Computed values

Within transition-state theory on rev-vdW-DF2//r²SCAN+rVV10, the etch step (*Ge)GeCl3 + *Ge-Cl → *Ge-*Ge + GeCl4(g), where the two that stay were already bonded before the step (GeCl4 leaving, with a neighbour's Cl; once the site has reacted with 2 Cl2) on Ge(100)(2×1)-Cl, one Cl atop each dimer atom (1.28 nm² cell) (remark: r2SCAN+rVV10 missed its lab check on barriers; includes the strain of a crowded layer) is found to have a log10(k [s⁻¹]) of the activated step at 25 °C of 10.3 and a log10(k [s⁻¹]) of the activated step at 250 °C of 11.8.
Within RPBE on rescaled r²SCAN geometries, one hydrogen atom introduced into the amorphous W<sub>2</sub>N structure (in one cell, at the highest saddle of the easiest endless path, with nearby atoms W 1.77, W 1.83, W 1.86 Å away, without zero-point energy) (remark: not checked against measurements; for H in metallic glasses such barriers are mostly above the measured ones; a learned potential made the glass) is found to have an activation energy of permeability (per atom, from H<sub>2</sub> gas) of 1.14 eV.
Within r2SCAN, an In atom (bonded to 6 O; to 5 O without the defect; 3.40 Å from the defect) at interstitial H (charge -1; as H on metal; nearest metals In at 1.8 Å, Ga at 2.0 Å, Ga at 2.6 Å, Zn at 2.8 Å and In at 3.4 Å) in amorphous InGaZnO_x (In/Ga/Zn molar ratio 5/1/3) (remark: such values missed their lab check, which had only other elements; a learned potential made the glass; usually not the lowest form at this charge) is found to have a C_Q(¹¹⁵In) of 250 MHz and an asymmetry parameter η of the electric field gradient tensor of 0.88.
Within PBE0-D3(BJ) on r²SCAN+rVV10 geometries, the reaction Si-H + NH3 → Si-NH2 + H2 of one molecule with one Si-H bond in hydrogenated amorphous silicon nitride (SiN:H) with 20% H (modelled as Si44N62H26) (at one 1.48 Å bond picked for a low transition state, with the attacked Si bonded to H at 1.48, N at 1.72, N at 1.73 and N at 1.75 Å, and the leaving H to 1 Si) (remark: the glass is a bond-switching model) is found to have a calculated Γ-point band gap of the cell before the molecule is introduced of 5.20 eV, a calculated supercell band gap at Γ with the unreacted molecule nearby of 5.12 eV and a calculated HOMO–LUMO gap of the product cell at Γ of 5.18 eV.
Within LC-ωPBE-D3(BJ)/SMD//B3LYP-D4, the aqueous cleavage of the Si-O bond of Si(OSi(OH)3)(OH)2-OSi(OH)3 (a cluster model of SiO2) by HF with H3O⁺ (3 further explicit waters, etchant at 1 mol/L, its parts already together, associative path) (remark: this method missed its lab check) is found to have a Gibbs free energy of activation ΔG‡ at 25 °C for the greatest climb from the reactants or any previously reached minimum of 58.7 kJ mol⁻¹ and a base-10 logarithm of the per-bond Eyring rate in s⁻¹ at 25 °C and a pre-associated etchant concentration of 1 mol L⁻¹ of 2.5.
interstitial O in amorphous In-Ga-O with an In/Ga atomic ratio of 2/1 (at a site where it rests at charge 0 as a peroxide ion, with O bonded to Ga at 1.88 Å, In at 2.39 Å, and O bonded to Ga at 1.90 Å, In at 2.23 Å) was studied in HSE06 (remark: a learned potential made the glass; not checked against measurements, and a related check on crystals missed; a single hole may be bound too weakly; one site in one model; a lower form of another sort isn't counted), where its (0/−) defect level below the bottom of the conduction band equals 0.14 eV, its (−/2−) defect level below the bottom of the conduction band equals 1.36 eV, its (0/−) defect level above the top of the valence band equals 1.98 eV and its (−/2−) defect level above the top of the valence band equals 0.77 eV.
Within LDA, Al:HfO<sub>2</sub> (polar Pca2_1, 12.5% cation substitution, adjacent cation planes ⊥ a filled in sequence, compensating vacancies on 3.12% of O sites) (stress-free, Hf28Al4O62 cell, single domain, axis 1 the long one and 3 along the polarization as counted from fluorite) (remark: not checked against measurements) is found to have an elastic stiffness C<sub>11</sub> of 300 GPa, an elastic stiffness C<sub>22</sub> of 370 GPa, an elastic stiffness C<sub>33</sub> of 356 GPa, an elastic stiffness C<sub>23</sub> of 112 GPa, an elastic stiffness C<sub>13</sub> of 80 GPa and an elastic stiffness C<sub>12</sub> of 115 GPa.
Within r²SCAN-D4//ωB97X-D3(BJ), the gas-phase dissociation AsCl2(SMe) → AsCl2 + SMe (remark: not checked against measurements) is found to have a 0 K bond dissociation energy of 2.42 eV.
gaseous CrBr2 (name: chromium dibromide) was studied in binary-encounter-Bethe (BEB) theory on Hartree-Fock orbitals with an ωB97M-V threshold (remark: not checked against measurements; its ionization threshold is unsure; Hartree-Fock's electronic state may differ from DFT's), where its total EI cross section (10 eV) equals 0.0142 Å², its total EI cross section (12 eV) equals 0.475 Å², its total EI cross section (15 eV) equals 2.55 Å², its total EI cross section (20 eV) equals 5.47 Å², its total EI cross section (30 eV) equals 8.78 Å² and its total EI cross section (50 eV) equals 11.0 Å².
The Zn vacancy in indium gallium zinc oxide (InGaZnO<sub>4</sub>) in P2/m, No. 10 (Ga and Zn ordered in rows, charge -1, spin 1/2, about Cs symmetry, nucleus: O with 2 Ga at 1.84 Å and 1 Zn at 2.16 Å, 3.06 Å from the atom with the most spin) was studied in DD-PBE0 on HSE06 geometries (remark: this charge is never the stable one), where its isotropic ¹⁷O HFCC equals -5.40 MHz, its anisotropic ¹⁷O hyperfine coupling constant b (A∥ = a + 2b) equals -5.12 MHz, its ¹⁷O quadrupolar coupling constant C<sub>Q</sub> equals -4.83 MHz and its spin density integrated over the atom's Voronoi cell equals 0.027 electrons.
Within r²SCAN+rVV10, one HF molecule in hydrogenated amorphous silicon-carbon alloy (a-SiC:H) with 42 at.% H (model composition Si<sub>40</sub>C<sub>44</sub>H<sub>60</sub>) (at one cell's lowest site, centred 2.5 Å from the nearest atom of the undisturbed glass, closest contact H to C 1.87 Å) (remark: not checked against measurements; the glass is a bond-switching model) is found to have a solution energy E<sub>sol</sub> (gas-phase reference, negative = bound) of -0.46 eV and a change in zero-point energy on dissolution of 0.06 eV.
Within r²SCAN with HSE06 band edges + a polaron self-interaction correction, Al replacing Zr in zircon (ZrSiO<sub>4</sub>) (remark: a charge may not be stable; such peaks were too low in GaN; this method missed its lab check on levels) is found to have a peak photon energy emitted if electron capture by the 0 charge state is radiative of 4.02 eV.